{"compound": "Mg₄TeS₃O₁₆", "space_group": "P4̄3m", "method": "PBEsol", "electron effective mass m* [mₑ]": 2.00}
{"compound": "BiSbGe₂O₇", "space_group": "C2", "method": "PBEsol", "electron effective mass m* [mₑ]": 0.48}
{"compound": "BaAlSnH", "space_group": "P3m1", "method": "vdW-DF-cx", "electron effective mass m* [mₑ]": 0.36}
{"compound": "CsKNa2Te2", "space_group": "P21/m", "method": "r2SCAN", "electron effective mass m* [mₑ]": 0.25}
{"compound": "MgHgS₂", "space_group": "Cm", "method": "LDA", "electron effective mass m* [mₑ]": 0.15}
{"compound": "Be₆Hg₂MgZn₃Te₁₂", "space_group": "Cm", "method": "PBEsol", "remark": "doubtful", "electron effective mass m* [mₑ]": 0.36}
{"compound": "La₄SnPbO₁₀", "space_group": "P2/m", "method": "HISS", "electron effective mass m* [mₑ]": 0.50}
{"compound": "PbSnSSe", "space_group": "Pm", "method": "r2SCAN+rVV10", "electron effective mass m* [mₑ]": 0.21}
{"compound": "Mg₃Zn₃S₅Se", "space_group": "Cm", "method": "HSE12", "electron effective mass m* [mₑ]": 0.22}
{"compound": "In₃GaP₃Sb", "space_group": "Amm2", "method": "r2SCAN+SOC", "electron effective mass m* [mₑ]": 0.06}
{"compound": "Y₂S₂Se", "space_group": "Immm", "method": "MVS", "electron effective mass m* [mₑ]": 0.49}
{"compound": "MgHgZnCdS₄", "space_group": "Pm", "method": "PBEsol", "remark": "doubtful: it relaxed to a cell whose proportions differ from the given one's by over 8%", "electron effective mass m* [mₑ]": 0.13}
{"compound": "Sc₂SbAsS₆", "space_group": "Pm", "method": "HSE06+D3(BJ)", "electron effective mass m* [mₑ]": 0.66}
{"compound": "LiTlCl₄", "space_group": "C2/m", "system": "isolated sheet, 2L", "method": "rVV10", "electron effective mass m* [mₑ]": 0.47}
{"compound": "Mg₃Be₃NiO₈", "space_group": "C2/m", "method": "AK13", "remark": "doubtful", "electron effective mass m* [mₑ]": 1.29}
{"compound": "Cd₄Hg₂MgZnTe₈", "space_group": "P1", "method": "vdW-DF3-opt1", "electron effective mass m* [mₑ]": 0.04}